Computed values

Pd9NiIn2 [P4/mmm], Ag substituting for Pd (site 3 of 4), 1 in 18
functional: TM
remark: doubtful
spin polarisation near the Fermi level: -22.76 %
net spin magnetization integrated over the cell: 3.056 μB
maximum local spin moment: 0.793 μB

Pd3Ni4 [R3m], Mn substituting for Ni (site 4 of 4), 25% Mn
functional: DFT-PBEsol
spin polarisation near the Fermi level: -37.60 %